amorphous HfO2 surface bearing 6.7 OH groups per nm², reaction O-H* + AlMe2(OiPr) → O-AlMe(OiPr)* + CH4 (AlMe2(OiPr) = isopropoxodimethylaluminium), surface cell area 1.19 nm², p = 10 Pa | transition-state theory on r²SCAN+rVV10 (remark: this method missed its lab check on sticking probabilities; includes a rearrangement of the surface; one patch of a glass that a learned potential made; with estimated vibrations) | log10 of the net rate per site in s⁻¹ at 150 °C, ignoring competing reactions: 3.1 | log10 of the net rate per site in s⁻¹ at 250 °C, ignoring competing reactions: 4.2 | log10 of the net rate per site in s⁻¹ at 350 °C, ignoring competing reactions: 4.3 | log10 of the net rate per site in s⁻¹ at 450 °C, ignoring competing reactions: 4.3
amorphous SiO2 surface bearing 4.1 OH groups per nm², reaction O-[C5H13O2Si]* + MoOCl4 → O-MoOCl3* + [C5H13O2Si]Cl at a full inhibitor layer of trimethoxy(propyl)silane (bound by Si(nPr)(OMe)3 + H* → SiC5H13O2* + CH4O; 2.8 per nm²), surface cell area 1.45 nm², p = 10 Pa | transition-state theory on rev-vdW-DF2//r²SCAN+rVV10 (remark: not checked against measurements; one patch of a glass that a learned potential made; the slab has a lower form; with estimated vibrations) | log10 of the net rate per site in s⁻¹ at 250 °C, ignoring competing reactions: -16.0 | log10 of the net rate per site in s⁻¹ at 400 °C, ignoring competing reactions: -12.6 | log10 of the net rate per site in s⁻¹ at 550 °C, ignoring competing reactions: -10.5
amorphous Si3N4 with 4.3 NH2 and 4.3 NH per 100 Å² of surface, reaction Ru(tmm)(CO)3 → Ru(tmm)(CO)2* + CO (Ru(tmm)(CO)3 = tricarbonyl(trimethylenemethane)ruthenium) at a full inhibitor layer of methanesulfonic acid (bound by MeSO3H + NH2* → CH3SO3* + NH3; 3.4 per nm²), less one molecule per cell,, surface cell area 1.16 nm², p = 10 Pa | transition-state theory on rev-vdW-DF2//r²SCAN+rVV10 (remark: not checked against measurements; an unconfirmed saddle; its edge-sharing tetrahedra may be unusually reactive; one patch of a glass that a learned potential made; the slab has a lower form; with estimated vibrations) | log10 of the net rate per site in s⁻¹ at 150 °C, ignoring competing reactions: -18.0 | log10 of the net rate per site in s⁻¹ at 250 °C, ignoring competing reactions: -14.6 | log10 of the net rate per site in s⁻¹ at 350 °C, ignoring competing reactions: -12.2
bare molybdenum(110), reaction OctSH → C8H17S* + H* (by C-H scission; OctSH = 1-octanethiol), surface cell area 1.54 nm², p = 10 Pa | transition-state theory on r²SCAN+rVV10 (remark: this method missed its lab check on sticking probabilities; assumes that the H is carried off; with estimated vibrations) | log10 of the net rate per site in s⁻¹ at 150 °C, ignoring competing reactions: 3.8 | log10 of the net rate per site in s⁻¹ at 250 °C, ignoring competing reactions: 4.3 | log10 of the net rate per site in s⁻¹ at 350 °C, ignoring competing reactions: 4.2 | log10 of the net rate per site in s⁻¹ at 450 °C, ignoring competing reactions: 4.2
bare W(110), reaction Hf(NMe2)4 → Hf(NMe2)3* + NMe2* (Hf(NMe2)4 = tetrakis(dimethylamido)hafnium) at a full inhibitor layer of 1-hexyne (bound by BuCCH → C6H9* + ½ H2; 5.4 per nm²), 1.48 nm² cell, gas at 10 Pa | transition-state theory on optB88-vdW//r²SCAN+rVV10 (remark: not checked against measurements; from a constrained structure, not a true saddle; the final products' energy is unknown; with estimated vibrations) | log10 of the net rate per site in s⁻¹ at 150 °C, ignoring competing reactions: -69.1 | log10 of the net rate per site in s⁻¹ at 250 °C, ignoring competing reactions: -57.2 | log10 of the net rate per site in s⁻¹ at 350 °C, ignoring competing reactions: -49.1
dimerized Si(100)-(2×1) surface saturated with one H atom per dimer atom, reaction Mo(MeCp)(CO)2(NO) → Mo(MeCp)(CO)(NO)* + CO (Mo(MeCp)(CO)2(NO) = dicarbonyl(methylcyclopentadienyl)(nitrosyl)molybdenum), surface cell area 1.18 nm², p = 10 Pa | transition-state theory on ωB97M-V//r²SCAN+rVV10 (remark: r2SCAN+rVV10 missed its lab check on sticking probabilities) | log10 of the net rate per site in s⁻¹ at 150 °C, ignoring competing reactions: -11.6 | log10 of the net rate per site in s⁻¹ at 250 °C, ignoring competing reactions: -9.6 | log10 of the net rate per site in s⁻¹ at 350 °C, ignoring competing reactions: -8.2 | log10 of the net rate per site in s⁻¹ at 450 °C, ignoring competing reactions: -7.2
hydroxylated monoclinic ZrO2(-111), with 4.5 bridging OH per nm², reaction O-H* + MoCp2H2 → O-MoH(C5H5)2* + H2 (MoCp2H2 = bis(cyclopentadienyl)dihydridomolybdenum), 1.33 nm² cell, gas at 10 Pa | transition-state theory on r²SCAN+rVV10 (remark: this method missed its lab check on sticking probabilities; includes a rearrangement of the surface; with estimated vibrations) | log10 of the net rate per site in s⁻¹ at 150 °C, ignoring competing reactions: -13.8 | log10 of the net rate per site in s⁻¹ at 250 °C, ignoring competing reactions: -11.3 | log10 of the net rate per site in s⁻¹ at 350 °C, ignoring competing reactions: -9.6 | log10 of the net rate per site in s⁻¹ at 450 °C, ignoring competing reactions: -8.3
amorphous Al2O3 surface bearing 7.2 OH groups per nm², reaction O-H* + MoO2Cl2 → O-MoO2Cl* + HCl at a full inhibitor layer of 1,3-diisopropylimidazol-2-ylidene (bound by IiPr → IiPr*; 0.9 per nm²), surface cell area 1.11 nm², p = 10 Pa | transition-state theory on rev-vdW-DF2//r²SCAN+rVV10 (remark: not checked against measurements; one patch of a glass that a learned potential made; the slab has a lower form; with estimated vibrations) | log10 of the net rate per site in s⁻¹ at 250 °C, ignoring competing reactions: 4.2 | log10 of the net rate per site in s⁻¹ at 400 °C, ignoring competing reactions: 4.2 | log10 of the net rate per site in s⁻¹ at 550 °C, ignoring competing reactions: 4.1
bare ruthenium(0001), reaction Ru(PhEt)(Et-chd) → Ru(PhEt)* + Et-chd* (Ru(PhEt)(Et-chd) = (1-ethyl-1,4-cyclohexadiene)(ethylbenzene)ruthenium) at a full inhibitor layer of butanethiol (bound by BuSH → C4H9S* + ½ H2; 5.7 per nm²), surface cell area 1.57 nm², p = 10 Pa | transition-state theory on r²SCAN+rVV10 (remark: not checked against measurements; a surface atom is drawn up, over an unknown barrier; from a constrained structure, not a true saddle; its electronic state is in doubt; the final products' energy is unknown; with estimated vibrations) | log10 of the net rate per site in s⁻¹ at 150 °C, ignoring competing reactions: -87.6 | log10 of the net rate per site in s⁻¹ at 250 °C, ignoring competing reactions: -70.9 | log10 of the net rate per site in s⁻¹ at 350 °C, ignoring competing reactions: -59.6
amorphous Ta2O5 surface bearing 4.7 OH groups per nm², reaction [C4H9S]* + Ru(tmm)(CO)3 → [C4H9S]Ru(tmm)(CO)2* + CO (Ru(tmm)(CO)3 = tricarbonyl(trimethylenemethane)ruthenium) at a full inhibitor layer of butanethiol (bound by BuSH + OH* → C4H9S* + H2O; 3.1 per nm²), less one molecule per cell,, surface cell area 1.27 nm², p = 10 Pa | transition-state theory on r²SCAN+rVV10 (remark: not checked against measurements; an unconfirmed saddle; one patch of a glass that a learned potential made; the slab has a lower form; with estimated vibrations) | log10 of the net rate per site in s⁻¹ at 150 °C, ignoring competing reactions: -14.3 | log10 of the net rate per site in s⁻¹ at 250 °C, ignoring competing reactions: -11.8 | log10 of the net rate per site in s⁻¹ at 350 °C, ignoring competing reactions: -10.1
pristine (100) surface of TiN, reaction SiMe2(nBu)(NMe2) → SiMe2(nBu)* + NMe2* (SiMe2(nBu)(NMe2) = butyl(dimethylamino)dimethylsilane), surface cell area 1.16 nm², p = 10 Pa | transition-state theory on rev-vdW-DF2//r²SCAN+rVV10 (remark: this method missed its lab check on sticking probabilities; crowded by its periodic images; the product can fall back, so it assumes a further step that takes 1 s; with estimated vibrations) | log10 of the net rate per site in s⁻¹ at 150 °C, ignoring competing reactions: -13.4 | log10 of the net rate per site in s⁻¹ at 250 °C, ignoring competing reactions: -14.2 | log10 of the net rate per site in s⁻¹ at 350 °C, ignoring competing reactions: -14.8 | log10 of the net rate per site in s⁻¹ at 450 °C, ignoring competing reactions: -15.1
bare copper(111), reaction [C5H4N]* + Hf(MeCp)2Me(OMe) → Me* + [C5H4N]Hf(MeCp)2(OMe)* (Hf(MeCp)2Me(OMe) = methoxo(methyl)bis(methylcyclopentadienyl)hafnium) at a full inhibitor layer of pyridine (bound by pyridine → C5H4N* + ½ H2; 4.7 per nm²), less one molecule per cell,, surface cell area 1.48 nm², p = 10 Pa | transition-state theory on r²SCAN+rVV10 (remark: not checked against measurements; from a constrained structure, not a true saddle; the final products' energy is unknown; with estimated vibrations) | log10 of the net rate per site in s⁻¹ at 150 °C, ignoring competing reactions: -24.2 | log10 of the net rate per site in s⁻¹ at 250 °C, ignoring competing reactions: -20.0 | log10 of the net rate per site in s⁻¹ at 350 °C, ignoring competing reactions: -17.1
wz-CoO(0001) with 5.7 bridging OH nm⁻², as a model of the native oxide on cobalt, reaction MoCl5 → MoCl4* + Cl*, surface cell area 1.40 nm², p = 10 Pa | transition-state theory on HSE06-D3(BJ)//r²SCAN+rVV10 (remark: r2SCAN+rVV10 missed its lab check on sticking probabilities; a higher saddle may lie on the way; a lower path may exist; includes a rearrangement of the surface; its electronic state is in doubt; other bonds change too; the product can fall back, so it assumes a further step that takes 1 s) | log10 of the net rate per site in s⁻¹ at 150 °C, ignoring competing reactions: -8.6 | log10 of the net rate per site in s⁻¹ at 250 °C, ignoring competing reactions: -6.9 | log10 of the net rate per site in s⁻¹ at 350 °C, ignoring competing reactions: -5.8 | log10 of the net rate per site in s⁻¹ at 450 °C, ignoring competing reactions: -5.0
AlN(0001) with 75% of the surface Al atoms bearing NH2 and 25% bearing NH3, reaction N-H* + HfCpCl3 → N-Hf(C5H5)Cl2* + HCl (HfCpCl3 = trichloro(cyclopentadienyl)hafnium), surface cell area 1.00 nm², p = 10 Pa | transition-state theory on optB88-vdW//r²SCAN+rVV10 (remark: r2SCAN+rVV10 missed its lab check on sticking probabilities; the adsorbed by-product has given its proton to another atom; the polar slab has an unscreened field) | log10 of the net rate per site in s⁻¹ at 150 °C, ignoring competing reactions: -8.2 | log10 of the net rate per site in s⁻¹ at 250 °C, ignoring competing reactions: -7.2 | log10 of the net rate per site in s⁻¹ at 350 °C, ignoring competing reactions: -6.5 | log10 of the net rate per site in s⁻¹ at 450 °C, ignoring competing reactions: -6.0
amorphous Si2N2O with 1.7 NH2, 3.4 OH and 3.4 NH per nm², reaction O-H* + RuO4 → O-RuO3(OH)*, 1.18 nm² cell, gas at 10 Pa | transition-state theory on HSE06-D3(BJ)//r²SCAN+rVV10 (remark: r2SCAN+rVV10 missed its lab check on sticking probabilities; an electron probably moves on adsorption; its edge-sharing tetrahedra may be unusually reactive; its electronic state is in doubt; one patch of a glass that a learned potential made; the product can fall back, so it assumes a further step that takes 1 s; the slab has a lower form) | log10 of the net rate per site in s⁻¹ at 150 °C, ignoring competing reactions: -17.5 | log10 of the net rate per site in s⁻¹ at 250 °C, ignoring competing reactions: -16.7 | log10 of the net rate per site in s⁻¹ at 350 °C, ignoring competing reactions: -16.1 | log10 of the net rate per site in s⁻¹ at 450 °C, ignoring competing reactions: -15.7